Simulation summary

Task: estimate the LAK on r2SCAN geometries result for an O atom (bonded to 2 In and 1 Ga; 3.90 Å from the defect) at interstitial H (charge -1; as a hydroxyl; nearest metals Zn at 2.3 Å, Zn at 2.4 Å, Zn at 2.5 Å, In at 2.5 Å and Zn at 2.7 Å) in a-In–Ga–Zn–O with cation ratio In:Ga:Zn = 2:1:3 (remark: such values missed their lab check; a learned potential made the glass; it may ionize in a larger cell; metals trap two of the electrons, and in HSE06 such forms are almost never as stable as charge +1; includes a lasting rearrangement of the glass).
Answer: ¹⁷O quadrupolar coupling constant C_Q 4.83 MHz

Q: What does transition-state theory on r2SCAN+rVV10 give for the reaction Ru(EtCp)2 → C14H17Ru* + H* (by C-H scission; Ru(EtCp)2 = bis(ethylcyclopentadienyl)ruthenium) at a full inhibitor layer of pyridine (bound by pyridine → pyridine*; 2.5 per nm²) on bare Ru(0001) (1.57 nm² cell, gas at 10 Pa) (remark: not checked against measurements; assumes that the H is carried off; other bonds change too; the inhibitors move aside, over an unknown barrier; with estimated vibrations)?
A: The log10(net TOF / s⁻¹) at 150 °C, without competing reactions is 0.1, the log10(net TOF / s⁻¹) at 250 °C, without competing reactions is -0.2 and the log10(net TOF / s⁻¹) at 350 °C, without competing reactions is -0.4.